Relaxed structures from a DFT study of an adlayer of CH on Al/Cu-terminated θ-CuAl2(101)

They can include metastable forms and reference structures, such as a clean host or a free molecule. Learned potentials proposed many of the starting structures, and made any amorphous part.

A slab (Al48C13Cu24H13), relaxed in rev-vdW-DF2 with the first 30 atoms held:
98
Lattice="12.0884 0 0 -3.0221 11.6434 0 0 0 22.5" pbc="T T F"
Al 3.979 2.763 6
Al 10.023 2.763 6
Al 0.957 6.644 6
Al 7.001 6.644 6
Al -2.065 10.525 6
Al 3.979 10.525 6
Cu 0 1.254 6.348
Cu 6.044 1.254 6.348
Cu 3.022 5.135 6.348
Cu 9.066 5.135 6.348
Cu 0 9.016 6.348
Cu 6.044 9.016 6.348
Al 0.957 3.626 6.696
Al 7.001 3.626 6.696
Al 3.979 7.507 6.696
Al 10.023 7.507 6.696
Al 0.957 11.388 6.696
Al 7.001 11.388 6.696
Al 2.065 1.235 7.896
Al 8.11 1.235 7.896
Al -0.957 5.116 7.896
Al 5.088 5.116 7.896
Al 2.065 8.997 7.896
Al 8.11 8.997 7.896
Cu 3.022 3.607 8.244
Cu 9.066 3.607 8.244
Cu 0 7.488 8.244
Cu 6.044 7.488 8.244
Cu 3.022 11.369 8.244
Cu 9.066 11.369 8.244
Al 11.087 2.032 8.547
Al 5.066 2.105 8.549
Al 1.97 5.919 8.471
Al 8.025 5.912 8.583
Al 5.078 9.845 8.608
Al -0.886 9.859 8.615
Al 3.895 7.42 9.52
Al 9.962 7.502 9.509
Al 0.966 3.493 9.636
Al 0.94 11.448 9.66
Al 7.072 3.454 9.752
Al 7.026 11.241 9.865
Cu 2.864 9.796 10.021
Cu -0.04 5.867 10.113
Cu 9.181 9.914 10.076
Cu 3.018 2.049 10.193
Cu 9.15 2.049 10.154
Cu 6.01 5.768 10.154
Al 7.341 0.355 10.476
Al 10.132 4.377 10.455
Al 0.888 0.681 10.616
Al 4.093 4.208 10.752
Al 6.224 8.127 10.903
Al 0.788 8.748 11.122
Al 2.122 6.238 11.187
Cu 8.493 8.157 11.452
Cu 0.175 4.101 11.817
Cu 3.351 8.412 11.845
C 0.37 6.964 11.898
Cu 6.31 4.066 11.969
Cu 3.158 0.499 12.055
Cu 9.388 0.611 12.11
Al -1.613 6.945 12.162
Al 2.184 10.691 12.179
Al 5.31 1.94 12.312
C 9.616 5.083 12.317
Al -1.505 10.044 12.254
C 6.662 0.303 12.428
Al 8.604 3.248 12.427
C 3.201 5.115 12.433
Al 7.841 6.053 12.419
C 0.437 0.175 12.582
C 5.114 8.168 12.628
C 0.392 10.118 12.614
Al 4.91 6.136 12.74
Al 4.87 10.207 12.726
Al 8.155 10.214 12.803
H 0.681 6.762 12.95
Al 2.568 3.218 13.084
C 9.579 8.586 13.136
Al 11.55 1.885 13.226
H 10.122 4.723 13.24
H 2.495 5.401 13.248
H 7.102 0.863 13.278
H 1.186 0.443 13.374
C 3.808 1.808 13.497
C 9.608 2.01 13.536
C 0.686 3.325 13.54
C 6.489 10.82 13.55
C 6.476 5.337 13.564
H 5.653 8.297 13.586
H 0.352 9.761 13.667
H 9.436 8.32 14.198
H 0.374 4.08 14.287
H 3.794 1.269 14.457
H 9.256 1.648 14.513
H 6.607 4.866 14.545
H 6.512 11.256 14.557
